{"formula": "solid In(iPr-guan)3", "case": "molecular crystal, space group P-1, 2 formula units per primitive cell", "xc": "rev-vdW-DF2", "crystal density [g/cc]": 1.251, "lowest optical phonon frequency at Γ [cm⁻¹]": 27}
{"formula": "Zn/Zr co-substituted wurtzite GaN with cation-site fractions of 8.33% Zn and 8.33% Zr", "case": "(0001) film at -2% biaxial strain, one quasi-random Ga40Zn4Zr4N48 cell", "xc": "r²SCAN+rVV10", "calculated density [g/cc]": 6.220, "effective polar-mode frequency perpendicular to the c-axis [cm⁻¹]": 558, "effective polar-mode frequency along the c-axis [cm⁻¹]": 501}
{"formula": "ZrO2 in the polar orthorhombic Pca2_1 structure with Al replacing 6.25% and Y replacing 6.25% of the cations, charge-balanced by vacancies on 3.12% of the O sites", "case": "stress-free, one quasi-random Zr28Al2Y2O62 cell", "xc": "r²SCAN+rVV10", "remark": "a more distorted form of the stress-free polar phase is lower", "calculated density [g/cc]": 5.760, "effective polar phonon frequency [cm⁻¹]": 294}
{"formula": "amorphous Ru72B28", "case": "without spin", "xc": "RPBE on rescaled r²SCAN cells", "remark": "not checked against measurements; a learned potential made the glass", "ρ_m [g/cc]": 10.40}
{"formula": "P21/c monoclinic phase of Hf0.5Zr0.5O2 with Gd dopants at 12.5% of cation sites and charge-neutralizing O vacancies at 3.12% of sites", "case": "clamped to the polar phase's (001) plane at +2% biaxial strain, in its own lowest orientation, one quasi-random Hf14Zr14Gd4O62 cell", "xc": "r²SCAN+rVV10", "calculated density [g/cc]": 7.864, "effective polar phonon frequency [cm⁻¹]": 333}
{"formula": "wurtzite ZnO", "case": "(0001) film at -2% biaxial strain", "xc": "r²SCAN+rVV10", "calculated density [g/cc]": 5.889, "effective polar-mode frequency perpendicular to the c-axis [cm⁻¹]": 414, "effective polar-mode frequency along the c-axis [cm⁻¹]": 414}
{"formula": "Hf0.5Zr0.5O2:(Ga,Ta) in the polar Pca2₁ phase, on 6.25% and 6.25% of cation sites respectively", "case": "stress-free, one quasi-random Hf14Zr14Ga2Ta2O64 cell", "xc": "r²SCAN+rVV10", "calculated density [g/cc]": 8.288, "effective polar phonon frequency [cm⁻¹]": 303}
{"formula": "wurtzite AlN with Hf on 6.25% of the cation sites and compensating vacancies on 2.08% of the cation sites", "case": "(0001) film at +3% biaxial strain, one quasi-random Al44Hf3N48 cell", "xc": "r²SCAN+rVV10", "calculated density [g/cc]": 3.751, "effective polar-mode frequency perpendicular to the c-axis [cm⁻¹]": 608, "effective polar-mode frequency along the c-axis [cm⁻¹]": 537}
{"formula": "tetragonal (P42/nmc) ZrO2 doped with 6.25 at.% Ce (cation basis)", "case": "clamped to the polar phase's (001) plane at -1% biaxial strain, in its own lowest orientation, one quasi-random Zr30Ce2O64 cell", "xc": "r²SCAN+rVV10", "calculated density [g/cc]": 6.211, "effective polar phonon frequency [cm⁻¹]": 224}
{"formula": "TaN", "sg": "Fm-3m, no. 225", "case": "randomly distributed N vacancies, 2.9 per 100 lattice sites, or 6% of the N sites", "xc": "DFT-PBEsol", "remark": "the perfect host distorts too", "theoretical density [g/cc]": 15.5, "volume change relative to the perfect crystal with the same number of lattice sites (uncertainty at least 0.5 percentage points) [%]": -0.7}
{"formula": "P21/c monoclinic phase of HfO2 with Sc dopants at 6.25% of cation sites and charge-neutralizing O vacancies at 1.56% of sites", "case": "clamped to the polar phase's (001) plane at +3% biaxial strain, in its own lowest orientation, one quasi-random Hf30Sc2O63 cell", "xc": "r²SCAN+rVV10", "calculated density [g/cc]": 9.619, "effective polar phonon frequency [cm⁻¹]": 337}
{"formula": "tetragonal (P42/nmc) Hf0.5Zr0.5O2 with Ti on 6.25% of the cation sites", "case": "clamped to the polar phase's (111) plane at -1% biaxial strain, in its own lowest orientation, one quasi-random Hf15Zr15Ti2O64 cell", "xc": "r²SCAN+rVV10", "remark": "the tetragonal cell is distorted, and is tetragonal only on average", "calculated density [g/cc]": 7.997, "effective polar phonon frequency [cm⁻¹]": 232}
{"formula": "solid Si4O4Cl8 (SMILES Cl[Si]1(Cl)O[Si](Cl)(Cl)O[Si](Cl)(Cl)O[Si](Cl)(Cl)O1)", "case": "molecular crystal, space group P-1, 1 formula unit per primitive cell", "xc": "rev-vdW-DF2", "crystal density [g/cc]": 2.087, "lowest optical phonon frequency at Γ [cm⁻¹]": 36}
{"formula": "polar orthorhombic (Pca21) ZrO2 with Ta on 3.12% of the cation sites and N on 1.56% of the anion sites", "case": "stress-free, one quasi-random Zr31TaO63N cell", "xc": "r²SCAN+rVV10", "calculated density [g/cc]": 6.183, "effective polar phonon frequency [cm⁻¹]": 307}
{"formula": "P21/c monoclinic phase of Hf0.5Zr0.5O2 with B dopants at 12.5% of cation sites and charge-neutralizing O vacancies at 3.12% of sites", "case": "stress-free, one quasi-random Hf14Zr14B4O62 cell", "xc": "r²SCAN+rVV10", "calculated density [g/cc]": 7.244, "effective polar phonon frequency [cm⁻¹]": 369}
{"formula": "Y-Ta co-doped m-HfO2 (P21/c), 6.25 cat% Y and 6.25 cat% Ta", "case": "clamped to the polar phase's (001) plane at 0% biaxial strain, in its own lowest orientation, one quasi-random Hf28Y2Ta2O64 cell", "xc": "r²SCAN+rVV10", "calculated density [g/cc]": 9.959, "effective polar phonon frequency [cm⁻¹]": 342}
{"formula": "solid Ru(C9H11O)(C5H5) (C9H11O has SMILES CCCC([O-])=C1C=CC=C1)", "case": "molecular crystal, space group P212121, 4 formula units per primitive cell, hypothetical packing copied from the Fe analogue", "xc": "rev-vdW-DF2", "crystal density [g/cc]": 1.729, "length of the shortest crystallographic axis [angstrom]": 5.580, "median of the three unit-cell edge lengths [angstrom]": 10.027, "greatest of the three unit-cell edge lengths [angstrom]": 20.697}
{"formula": "wurtzite-structure AlN alloyed with Y at 16.7% cation-site occupancy, Y atoms filling entire columns along c", "case": "stress-free, Al40Y8N48 cell", "xc": "r²SCAN+rVV10", "calculated density [g/cc]": 3.740, "effective polar-mode frequency perpendicular to the c-axis [cm⁻¹]": 597, "effective polar-mode frequency along the c-axis [cm⁻¹]": 520}
{"formula": "solid Y(C9H19N2)(C5Me5)2 (C9H19N2 has SMILES CCC(=NC(C)C)[N-]C(C)C)", "case": "molecular crystal, space group P21/c, 4 formula units per primitive cell", "xc": "rev-vdW-DF2", "crystal density [g/cc]": 1.236, "unit-cell length along the unique axis [angstrom]": 25.818}
{"formula": "solid Ti(C14H18)(Me)2 (C14H18 has SMILES CC1=C(C)C2=C(C)C(C)=C(C)C2=C1C)", "case": "molecular crystal, space group P21/c, 4 formula units per primitive cell", "xc": "rev-vdW-DF2", "crystal density [g/cc]": 1.218, "unit-cell length along the unique axis [angstrom]": 9.972}
{"formula": "Mg/Si co-substituted wurtzite Al0.75Sc0.25N with cation-site fractions of 8.33% Mg and 8.33% Si", "case": "stress-free, one quasi-random Al28Sc12Si4Mg4N48 cell", "xc": "r²SCAN+rVV10", "calculated density [g/cc]": 3.343, "effective polar-mode frequency perpendicular to the c-axis [cm⁻¹]": 615, "effective polar-mode frequency along the c-axis [cm⁻¹]": 498}
{"formula": "polar orthorhombic (Pca21) Hf0.5Zr0.5O2 with Gd on 6.25% of the cation sites and compensating vacancies on 1.56% of the O sites", "case": "(001) film at +3% biaxial strain, one quasi-random Hf15Zr15Gd2O63 cell", "xc": "r²SCAN+rVV10", "calculated density [g/cc]": 7.864, "effective polar phonon frequency [cm⁻¹]": 267}
{"formula": "solid C10H24Cl2GeN6 (SMILES CN(C)C(=[N][Ge]([Cl])([Cl])[N]=C(N(C)C)N(C)C)N(C)C)", "case": "molecular crystal, space group P21/c, 4 formula units per primitive cell", "xc": "rev-vdW-DF2", "crystal density [g/cc]": 1.465, "unit-cell length along the unique axis [angstrom]": 11.439}
{"formula": "wurtzite-structure GaN with 33.3% of its cation sites occupied by Lu", "case": "(0001) film at +1% biaxial strain, one quasi-random Ga32Lu16N48 cell", "xc": "r²SCAN+rVV10", "calculated density [g/cc]": 7.611, "effective polar-mode frequency perpendicular to the c-axis [cm⁻¹]": 499, "effective polar-mode frequency along the c-axis [cm⁻¹]": 422}
{"formula": "monoclinic (P21/c) HfO2 with Ba on 6.25% of the cation sites and compensating vacancies on 3.12% of the O sites", "case": "stress-free, one quasi-random Hf30Ba2O62 cell", "xc": "r²SCAN+rVV10", "calculated density [g/cc]": 9.786, "effective polar phonon frequency [cm⁻¹]": 320}
{"formula": "ZrO2:(Y,W) in the polar Pca2₁ phase, on 12.5% and 6.25% of cation sites respectively", "case": "stress-free, one quasi-random Zr26Y4W2O64 cell", "xc": "r²SCAN+rVV10", "calculated density [g/cc]": 6.202, "effective polar phonon frequency [cm⁻¹]": 292}
{"formula": "Hf0.5Zr0.5O2 with the monoclinic P21/c structure and 12.5% cationic substitution by C", "case": "stress-free, one quasi-random Hf14Zr14C4O64 cell", "xc": "r²SCAN+rVV10", "calculated density [g/cc]": 7.192, "effective polar phonon frequency [cm⁻¹]": 374}
{"formula": "polar orthorhombic ZrO2 (space group 29) with a cation-site Ce fraction of 12.5%", "case": "stress-free, one quasi-random Zr28Ce4O64 cell", "xc": "r²SCAN+rVV10", "calculated density [g/cc]": 6.159, "effective polar phonon frequency [cm⁻¹]": 287}
{"formula": "a-Rh35Si65", "case": "melt-quenched", "xc": "DFT-PBEsol", "remark": "a learned potential made the glass", "mass per unit volume [g/cc]": 6.10}
{"formula": "ZrO2:Ga,F (P21/c monoclinic) with 6.25% cation-site Ga and 3.12% anion-site F", "case": "stress-free, one quasi-random Zr30Ga2O62F2 cell", "xc": "r²SCAN+rVV10", "calculated density [g/cc]": 5.784, "effective polar phonon frequency [cm⁻¹]": 348}
{"formula": "Mg/Ta co-substituted wurtzite AlN with cation-site fractions of 16.7% Mg and 8.33% Ta", "case": "(0001) film at +3% biaxial strain, one quasi-random Al36Mg8Ta4N48 cell", "xc": "r²SCAN+rVV10", "calculated density [g/cc]": 3.905, "effective polar-mode frequency perpendicular to the c-axis [cm⁻¹]": 590, "effective polar-mode frequency along the c-axis [cm⁻¹]": 521}
{"formula": "solid Ir(hfac)3", "case": "molecular crystal, space group P21/c, 4 formula units per primitive cell, hypothetical packing copied from the Cr analogue", "xc": "rev-vdW-DF2", "crystal density [g/cc]": 2.495, "unit-cell length along the unique axis [angstrom]": 13.030}